DFT results

r²SCAN gives Ca3Zn2Sn in No. 65 a ρλ product along the least favorable axis of 14.4 ×10⁻¹⁶ Ω m².
r2SCAN+rVV10 predicts that Cs3LuAs2 in Ibam has a conduction-band effective mass along a of 0.34 m₀, a b-axis electron effective mass of 0.43 m₀ and an electron effective mass me* along the c direction of 0.46 m₀.
HSE predicts that TiMoN2 in No. 123 has a computed band-gap energy of 0.00 eV.
r2SCAN+rVV10 gives Rb2InP in No. 38 an E_hull of 64 meV atom⁻¹, an atomisation energy per atom of 2.34 eV/atom and a density of 3.55 g/cm3.